{"formula": "Fe2GaO4", "sg": "No. 74", "case": "ε_biax = -1% in the (100) plane", "xc": "PBEsol", "largest O–ligand distance in the first coordination shell [Å]": 2.035, "strain perpendicular to the (100) plane [%]": 1.164}
{"formula": "ordered W0.75Mo0.25O3", "sg": "No. 8", "case": "under 2.5 GPa", "xc": "r2SCAN", "largest O–ligand distance in the first coordination shell [Å]": 1.988, "volumetric strain [%]": -1.502}